Computed values

Pb9O4Br10 (space group #85)
functional: r2SCAN+rVV10
nearest neighbours (Pb–O): 2.27 Å
nearest neighbours (Pb–Br): 2.78 Å
nearest neighbours (O–Br): 3.43 Å

Ce3Pd5Si (space group #74)
functional: r²SCAN
plasma frequency: 1.98 eV
rms Fermi velocity: 2.21 ×10⁵ m/s
resistivity times mean free path: 33.5 ×10⁻¹⁶ Ω m²
lowest plasma frequency: 1.76 eV
highest plasma frequency: 2.30 eV
resistivity times mean free path along best axis: 26.7 ×10⁻¹⁶ Ω m²